Computed values

According to PBEsol ΔSCF on HSE06 geometries, an O atom (bonded to 2 Si at 1.65 to 1.66 Å with an angle of 141°; 2.1 Å from the defect's centre; 0.1 Å into the Si from the Si/SiO2 interface at the channel's upper face) at a Si dangling bond (backed by two Si and one O) with added F (charge 0; 0.2 Å into the Si from the Si/SiO2 interface at the channel's upper face) in a stack of HfO2/SiO2/Si(001) (remark: atoms' shifts narrowly missed their lab check; one small model of the interface) has a core-level O 1s binding-energy shift (relative to the same atom without the defect) of 0.16 eV, an initial-state part of the O 1s shift (relative to the same atom without the defect) of 0.16 eV and a final-state (screening) part of the O 1s shift (relative to the same atom without the defect) of 0.00 eV.
According to PBEsol ΔSCF on HSE06 geometries, an O atom (bonded to 2 Si at 1.60 to 1.67 Å with an angle of 151°; 4.0 Å from the defect's centre; 0.9 Å into the amorphous SiO2 from the interface) at interstitial H (charge -1; 3.0 Å into the Si from the interface) in a stack of SiO2 on Si(111) (remark: atoms' shifts narrowly missed their lab check; one small model of the interface) has a core-level O 1s binding-energy shift (relative to the mean line inside the amorphous SiO2 without the defect) of -1.50 eV, an initial-state part of the O 1s shift (relative to the mean line inside the amorphous SiO2 without the defect) of -0.41 eV and a final-state (screening) part of the O 1s shift (relative to the mean line inside the amorphous SiO2 without the defect) of -1.09 eV.
At the LAK ΔSCF on r²SCAN geometries level, an O atom (bonded to 1 Al at 1.75 Å and 1 Ta at 1.86 Å with an angle of 132°; 3.4 Å from the defect's centre; 2.0 Å into the amorphous Al2O3 from the electrode's outer plane) at an O vacancy (2.0 Å into the amorphous Al2O3 from the electrode's outer plane) in a stack of TaN(001)/a-Al2O3/TaN(001) (+4.8 O/nm²) (remark: atoms' shifts narrowly missed their lab check; one small model of the interface; the stack has a lower, rebuilt form; a lower structure may be missing) shows a core-level O 1s binding-energy shift (relative to the same atom without the defect) of 0.48 eV.
At the HSE06 ΔSCF on r²SCAN geometries level, the O atom (of those within 4 Å) whose 1s level changes most at an O vacancy (charge +2) in amorphous indium gallium oxide with an atomic In:Ga ratio of 1:1 (remark: not checked against measurements; a learned potential made the glass; without the cell's charged background, about 0.2 eV higher per unit of positive charge; some sites include a lasting rearrangement of the glass) shows a core-level O 1s binding-energy shift (relative to its element's mean in the defect-free film, mean over 16 sites) of 0.31 eV, a core-level O 1s binding-energy shift (relative to its element's mean in the defect-free film, lowest of 16 sites) of -0.86 eV, a core-level O 1s binding-energy shift (relative to its element's mean in the defect-free film, highest of 16 sites) of 1.11 eV, a core-level O 1s binding-energy shift (relative to its element's mean in the defect-free film, mean over the 4 sites where it's bonded to 2 In and 1 Ga) of 0.28 eV and a core-level O 1s binding-energy shift (relative to its element's mean in the defect-free film, mean over the 6 sites where it's bonded to 1 In and 2 Ga) of 0.17 eV.
According to RPBE ΔSCF on r²SCAN+rVV10 geometries, an O atom (bonded to C and Si, and to Si of the surface) of intact adsorbed SiMe3(OMe) on bare CoSi2(111), ending in a Si-Co-Si trilayer (coverage 0.91 per nm²) (remark: not checked against measurements) has a core-level O 1s binding-energy shift (relative to O bonded to C and Si in gaseous SiMe3(OMe), after adding the adsorbate-free surface's work function) of 0.63 eV.
According to HSE06 ΔSCF on r²SCAN geometries, an O atom (neighbours Ga at 1.83 Å (which has 5 O), Zn at 2.03 Å (4 O), In at 2.14 Å (6 O), In at 2.25 Å (5 O); 3.19 Å from the defect) at an O vacancy (charge 0; the missing O was bonded to 2 In and 1 Ga; nearest metals Ga at 1.6 Å, In at 1.8 Å, In at 2.4 Å, Ga at 3.3 Å and Zn at 3.4 Å) in a-InGaZnO4 obtained at a quenching rate of 3 K ps⁻¹ (remark: not checked against measurements; a learned potential made the glass) has a core-level O 1s binding-energy shift (relative to its element's mean in the defect-free film) of -0.02 eV.
At the r²SCAN ΔSCF level, an O atom (neighbours In at 2.03 Å (which has 5 O), In at 2.19 Å (6 O), In at 2.21 Å (6 O), In at 2.22 Å (5 O); 2.58 Å from the defect) at an O vacancy (charge +2; the missing O was bonded to 4 In; nearest metals In at 1.9 Å, In at 2.3 Å, In at 2.6 Å, In at 2.8 Å and In at 3.0 Å) in amorphous In2O3 (a-In2O3) (remark: not checked against measurements; a learned potential made the glass; without the cell's charged background, about 0.2 eV higher per unit of positive charge) shows a core-level O 1s binding-energy shift (relative to its element's mean in the defect-free film) of 0.81 eV.
At the r²SCAN ΔSCF level, an O atom (neighbours Zn at 1.91 Å (which has 4 O), In at 2.10 Å (6 O), In at 2.14 Å (5 O); 2.8 Å from the defect) at interstitial H (charge -1; as H on metal; nearest metals Zn at 1.7 Å, In at 1.9 Å, Zn at 2.3 Å, In at 2.7 Å and In at 3.3 Å) in amorphous In-Ga-Zn-O (In:Ga:Zn = 3:1:1) (remark: not checked against measurements; a learned potential made the glass; usually not the lowest form at this charge; includes a lasting rearrangement of the glass; without the cell's charged background, about 0.2 eV higher per unit of positive charge) shows a core-level O 1s binding-energy shift (relative to its element's mean in the defect-free film) of -0.81 eV.
At the r²SCAN ΔSCF level, the O atom (of those within 4 Å) whose 1s level changes most at an O vacancy (charge 0) in amorphous In-Ga-Zn-O (In:Ga:Zn = 2:1:1) (remark: not checked against measurements; a learned potential made the glass; some sites may ionize in a larger cell; some sites include a lasting rearrangement of the glass) shows a core-level O 1s binding-energy shift (relative to its element's mean in the defect-free film, mean over 27 sites) of -0.07 eV, a core-level O 1s binding-energy shift (relative to its element's mean in the defect-free film, lowest of 27 sites) of -0.72 eV, a core-level O 1s binding-energy shift (relative to its element's mean in the defect-free film, highest of 27 sites) of 0.48 eV, a scatter (1σ) of the core-level O 1s binding-energy shift (over 27 sites) of 0.34 eV, a core-level O 1s binding-energy shift (relative to its element's mean in the defect-free film, mean over the 4 sites where it's bonded to 2 In and 1 Ga) of -0.12 eV and a core-level O 1s binding-energy shift (relative to its element's mean in the defect-free film, mean over the 5 sites where it's bonded to 2 In, 1 Ga and 1 Zn) of 0.10 eV.
According to HSE06 ΔSCF on r²SCAN+rVV10 geometries, an O atom (bonded to 2 Si of the surface) of reacted N2O (split into N2 (with no bond to the surface) and O (on Si)) on Si(100)-(2×1), with one Cl on each dimer atom (coverage 0.85 per nm²) (remark: not checked against measurements; other products may be lower) has a core-level O 1s binding-energy shift (relative to O bonded to N in gaseous N2O) of -4.65 eV.
At the r²SCAN ΔSCF on HSE06 geometries level, an O atom (bonded to 2 Si at 1.59 to 1.74 Å with an angle of 125°; 3.4 Å from the defect's centre; 1.4 Å into the amorphous SiO2 from the interface) at an O vacancy with added F (charge -1; 3.8 Å into the amorphous SiO2 from the interface) in a stack of SiO2/strained-Si0.75Ge0.25(001) (in-plane lattice constant of Si) (remark: atoms' shifts narrowly missed their lab check; one small model of the interface; the alloy is an ordered stand-in) shows a core-level O 1s binding-energy shift (relative to the mean line inside the amorphous SiO2 without the defect) of -2.05 eV.
At the PBEsol ΔSCF on HSE06 geometries level, an O atom (bonded to 1 Si at 1.61 Å and 1 Hf at 1.98 Å with an angle of 124°; 3.6 Å from the defect's centre; 0.1 Å into the amorphous SiO2 from the interface) at an O vacancy (charge -2; 1.8 Å into the monoclinic HfO2 from the interface) in a stack of monoclinic HfO2(001) on amorphous SiO2 (remark: atoms' shifts narrowly missed their lab check; one small model of the interface; includes this model's interface dipole) shows a core-level O 1s binding-energy shift (relative to the mean line inside the monoclinic HfO2 without the defect) of -0.39 eV, an initial-state part of the O 1s shift (relative to the mean line inside the monoclinic HfO2 without the defect) of -1.00 eV and a final-state (screening) part of the O 1s shift (relative to the mean line inside the monoclinic HfO2 without the defect) of 0.61 eV.
According to PBEsol ΔSCF on HSE06 geometries, an O atom (bonded to 2 Ge at 1.74 to 1.77 Å with an angle of 118°; 4.0 Å into the amorphous GeO2 from the interface) in a stack of GeO2/Ge(001) (remark: atoms' shifts narrowly missed their lab check; one small model of the interface) has a core-level O 1s binding-energy shift (relative to the mean line inside the amorphous GeO2) of -0.13 eV, an initial-state part of the O 1s shift (relative to the mean line inside the amorphous GeO2) of -0.11 eV and a final-state (screening) part of the O 1s shift (relative to the mean line inside the amorphous GeO2) of -0.02 eV.
According to HSE06 ΔSCF on r²SCAN+rVV10 geometries, an O atom (bonded to C, and to Al of the surface; one of 2 alike) of intact adsorbed CO2 on bare AlN(10-10) (coverage 1.08 per nm²) (remark: not checked against measurements) has a core-level O 1s binding-energy shift (relative to O bonded to C in gaseous CO2) of -4.33 eV.
At the HSE06 ΔSCF on r²SCAN geometries level, an O atom (neighbours Ga at 1.90 Å (which has 4 O), Ga at 1.93 Å (4 O), Ga at 1.98 Å (4 O); 3.88 Å from the defect) at an O vacancy (charge +2; the missing O was bonded to 3 Ga; nearest metals Ga at 2.0 Å, Ga at 2.1 Å, Ga at 2.5 Å, In at 3.0 Å and Ga at 3.3 Å) in amorphous In-Ga oxide (In:Ga = 1:5) (remark: not checked against measurements; a learned potential made the glass; without the cell's charged background, about 0.2 eV higher per unit of positive charge) shows a core-level O 1s binding-energy shift (relative to its element's mean in the defect-free film) of 0.70 eV.
According to RPBE ΔSCF on r²SCAN+rVV10 geometries, an O atom (bonded to C, and to Al of the surface) of intact adsorbed CF3COOH on clean (110) surface of NiAl (adsorbed at an areal density of 1.08/nm²) (remark: not checked against measurements) has a core-level O 1s binding-energy shift (relative to O bonded to C in gaseous CF3COOH, after adding the adsorbate-free surface's work function) of -3.87 eV.